First-principles data

Q: What does PBE give for an orthorhombic CuAl4(010) slab (Immm, no. 71) (7.7 Å film)?
A: The theoretical bandgap energy is 0.0 eV.